When KCaLaGd2Y2O5Cl6 (Cm) is calculated with r²SCAN, the shear modulus is 16 GPa and the Young's modulus is 42 GPa.
We ran r²SCAN+U on Rb4Fe3GaO8 (Cc) and found that its volume is 17 Å³ per atom.
We ran r²SCAN on the KIn3 (112) surface (I-4m2) and found that its surface energy is 0.4 J/m².
We ran r²SCAN on Li2ScGa (Fm-3m) and found that its shear modulus is 45 GPa and its Young's modulus is 105 GPa.
We ran r²SCAN on ZnGeC (P-3) and found that its density is 5.08 g/cm³, its energy above competing phases is 68 meV/atom, its cohesive energy is 4.25 eV/atom and its states at Fermi level is 0.11 per eV per atom.
We ran spin-polarised G0W0 from r²SCAN on Sr2BiFeO6 (P21/m) and found that its margin from the conduction edge up to the lowest empty d level by G0W0 from r2SCAN is 0.70 eV.
We ran r²SCAN on Ru3O4 (P2/m) and found that its magnetic moment is 0.0 μB per atom.
When YBiS3 (P21/m) (no spin) is calculated with r²SCAN+rVV10, the calculated band gap is 1.1 eV.